* F6 In1 K1 Tl2 (I4/m): r²SCAN m$_{e}$* 0.59 m_0
* Cr1 Li2 O6 Po1 (R3): r²SCAN hull distance 177 meV atom⁻¹, cohesive energy E$_{c}$ 4.24 eV atom⁻¹, ρ$_{calc}$ 5.52 g/cm^3, E$_{form}$ (SOC) -1.592 eV atom⁻¹